compound; system; functional; remark; Cu–O bond length [Å]
clean (111) surface of Cu2O; "surface Cu atom (bonded to O; 2.9 Å below the adsorbate-free surface's top heavy atom; one of 3 alike) beside reacted AlMe2(OiPr) (split into C4H10AlO (on Cu and O) and CH3 (on O)), areal coverage of 0.81 per square nanometer"; r²SCAN+rVV10; "another termination may be more stable; the surface is metastable, as it has a lower form; includes a rearrangement of the slab; other products may be lower"; 1.88